1. CaMnSb2 (space group P4/nmm), (100) surface, 8.6 Å film: r2SCAN meta-GGA (remark: not the ground state; doubtful) electron work function 3.78 eV